pyrochlore lanthanum stannate, -1% uniaxial strain parallel to [001] | PBE0 | theoretical band gap 5.14 eV; vs measured: unstrained La2Sn2O7 (pyrochlore, Fd-3m): band gap = 4.5 eV
C₁₇H₁₅NO₄ (P1, No. 1), under an applied pressure of 6 GPa | HSE06+D3 | theoretical band gap 3.09 eV
TiSn₃S₄Se₄ (Pm, No. 6) | vdW-DF-cx | theoretical band gap 0.00 eV
CdBH₅ (C2/c, No. 15), lattice parameters set to ZnBH₅ values | HSE06 | theoretical band gap 3.67 eV